First-principles data

[DFT-PBE] trigonal Zn2SSe (P3m1, no. 156), biaxially strained by -4.5% in the (0001) plane, cell otherwise fixed: theoretical band gap = 1.54 eV
[PBE0@PBE] rhombohedral HfSi5N8 (R-3m, no. 166): theoretical band gap = 3.92 eV
[PBE0] orthorhombic Mg3ZnO4 (Cmmm, no. 65): theoretical band gap = 5.69 eV
[GW (G₀W₀@PBE)] hexagonal ZnO (P6_3/mmc, no. 194): theoretical band gap = 1.75 eV; vs observed: ZnO (wurtzite, P63mc): band gap = 3.2 eV
[PBE+D3(BJ)] triclinic SbAsP2 (P1, no. 1): theoretical band gap = 0.00 eV
[DFT (LDA)] In2CN (P4/mmm), on the lattice of Zr2CN: theoretical band gap = 0.00 eV
[HSEsol] monoclinic AlTaAs2I2 (Pm, no. 6), at a pressure of 1 GPa: theoretical band gap = 0.55 eV
[r2SCAN+rVV10] monoclinic TaMoSe4 (P2/m, no. 10), at a pressure of 0.5 GPa: theoretical band gap = 0.00 eV